Calculated properties

LAK on r2SCAN geometries run on a-InGaZnO4 at a low density of 5.53 g/cm³, O atom (bonded to 2 In, 1 Ga and 1 Zn; 2.95 Å from the defect) at an O vacancy with one H 2.7 Å away (charge -1; as H on metal; the missing O was bonded to 1 Ga and 2 Zn; the metals nearest to the vacant site are Ga at 1.4 Å, Zn at 1.8 Å, Ga at 2.9 Å, Zn at 3.4 Å and Ga at 3.7 Å) (remark: such values missed their lab check; a learned potential made the glass; metals trap two of the electrons, and in HSE06 such forms are almost never as stable as charge +1; the sign means little, as η is near 1) finished: ¹⁷O NMR quadrupolar coupling parameter C_Q = -3.37 MHz